Calculated properties

sinoite (disilicon dinitride oxide), point defect Sb_Si, net spin 0 μB at charge +1 and 1 μB at charge 0
functional: DD-r2SCAN
remark: such values missed their lab check
luminescence band width at 0 K for capture of an electron by the defect with charge +1: 0.52 eV
PL band width W(0 K) for hole capture by the 0 state: 0.63 eV

amorphous Ga-Zn-O with Ga:Zn = 2:1, O atom (bonded to 1 Ga and 3 Zn at 1.87 to 2.05 Å), defect-free, quenched sample 4
functional: LAK on r2SCAN geometries
remark: such values missed their lab check; a learned potential made the glass; the sign means little, as η is near 1
NQCC C_Q for ¹⁷O: 1.74 MHz